{"compound": "monoclinic Al8Cu4Dy", "space_group": "C2/m, #12", "system": "substitutional zinc on the copper site (Zn_{Cu}), 1 in every 8 substituted", "method": "PBEsol", "DOS near E_F (about ±0.4 eV) [states/eV per atom]": 0.598, "spin polarization near the Fermi level [%]": -54.10, "total magnetization of the cell [Bohr magnetons]": 8.924, "maximum atom-resolved spin moment [Bohr magnetons]": 4.545}
{"compound": "tetragonal Cu4Pd5", "space_group": "I4/mmm, #139", "method": "r2SCAN", "DOS near E_F (about ±0.2 eV) [states/eV per atom]": 0.694}
{"compound": "trigonal Mo2Ta2CN", "space_group": "P-3m1, #164", "system": "(10-10) slab, thickness t = 13.4 Å", "method": "r2SCAN", "surface energy σ [J/m2]": 3.09}
{"compound": "trigonal manganese ditelluride", "space_group": "P-3m1, #164", "system": "substitutional titanium on the manganese site (Ti_{Mn}), 1 in every 9 substituted", "method": "HSE06", "remark": "doubtful: the k-mesh, or the interpolation on it, may be too coarse", "total magnetization of the cell [Bohr magnetons]": 25.57}
{"compound": "orthorhombic CoRu2Mn3As3", "space_group": "Amm2, #38", "method": "MACE-MPA-0 (machine-learned potential)", "compression modulus [GPa]": 145}
{"compound": "orthorhombic Pd5Co", "space_group": "Cmmm, #65", "system": "(100) slab, thickness t = 5.7 Å", "method": "HSE06", "electron work function [eV]": 4.86}
{"compound": "trigonal Zr6CO2", "space_group": "P-31m, #162", "system": "(10-10) slab, thickness t = 19.5 Å", "method": "r²SCAN+rVV10", "electron work function [eV]": 3.17}
{"compound": "monoclinic Ag4La5", "space_group": "C2/m, #12", "system": "(010) slab, thickness t = 4.0 Å", "method": "PET-OMat-S (machine-learned potential)", "surface energy σ [J/m2]": 0.73}
{"compound": "monoclinic Mg2Ge2PSb3", "space_group": "C2, #5", "method": "GLLB-SC", "remark": "doubtful", "electron band mass [m0]": 0.12}
{"compound": "cubic RhRuHf2", "space_group": "Fm-3m, #225", "system": "substitutional silver on the rhodium site (Ag_{Rh}), 1 in every 8 substituted", "method": "r2SCAN", "DOS near E_F (about ±0.4 eV) [states/eV per atom]": 0.663}
{"compound": "tetragonal Sc3BC3", "space_group": "P4/mmm, #123", "method": "r2SCAN", "DOS near E_F (about ±0.2 eV) [states/eV per atom]": 0.262}
{"compound": "orthorhombic Al3Zn4La2Si", "space_group": "C222, #21", "system": "substitutional magnesium on the zinc site (Mg_{Zn}) (site 2 of 3), 1 in every 12 substituted", "method": "vdW-DF2", "remark": "doubtful: it includes the strain energy of another functional's geometry", "ΔE_sub [eV]": 0.34}
{"compound": "rhombohedral Ga4N3P", "space_group": "R3m, #160", "system": "(11-20) slab, thickness t = 5.0 Å", "method": "r2SCAN", "IP [eV]": 5.33}
{"compound": "monoclinic potassium pentaselenide", "space_group": "C2/m, #12", "system": "(010) slab, thickness t = 12.4 Å", "method": "PBEsol", "IP [eV]": 4.48}
{"compound": "geikielite (magnesium metatitanate)", "system": "substitutional calcium on the magnesium site (Ca_{Mg}), 1 in every 14 substituted", "method": "HSE06", "ΔE_sub [eV]": -0.25}
{"compound": "monoclinic Ir7CoRu4", "space_group": "C2, #5", "method": "PBEsol", "mean atomic volume [Å³ per atom]": 13.5}
{"compound": "orthorhombic Li2KSb", "space_group": "Pmmn, #59", "method": "PBEsol", "harmonic average of the effective mass of holes over crystal directions [m0]": 0.342, "VRH shear modulus G [GPa]": 11.71, "Young's modulus (Voigt–Reuss–Hill average) [GPa]": 28.73, "Poisson's ratio (Voigt–Reuss–Hill average)": 0.227, "speed of sound (longitudinal, polycrystalline) [km s⁻¹]": 3.502}
{"compound": "tetragonal Ru4W", "space_group": "I4/m, #87", "method": "PBEsol", "E_f [eV per atom]": 0.06}
{"compound": "monoclinic Ga2Au2CaSr", "space_group": "C2/m, #12", "method": "r2SCAN", "calculated energy gap [eV]": 0.00}
{"compound": "Ag3Cu", "space_group": "P4/mmm", "system": "(110) surface, 6.0 Å film", "method": "PBEsol", "calculated energy gap [eV]": 0.00}
{"compound": "tetragonal Ga2Rh2Sr", "space_group": "I4/mmm, #139", "system": "(100) slab, thickness t = 6.5 Å", "method": "HSE06", "electron work function [eV]": 3.60}
{"compound": "monoclinic Al3Rh7", "space_group": "C2/m, #12", "method": "PET-MAD-S 1.6 (machine-learned potential)", "lowest optical-branch frequency at the BZ center (negative for an imaginary mode) [cm^-1]": 96.58}
{"compound": "monoclinic InSeF", "space_group": "C2/m, #12", "system": "two-dimensional crystal, 2-layer slab", "method": "rev-vdW-DF2", "calculated energy gap [eV]": 1.42}
{"compound": "trigonal CsGeBiBr6", "space_group": "P312, #149", "system": "(11-20) slab, thickness t = 14.5 Å", "method": "WC", "remark": "doubtful: it includes the strain energy of another functional's geometry", "surface energy σ [J/m2]": 0.17}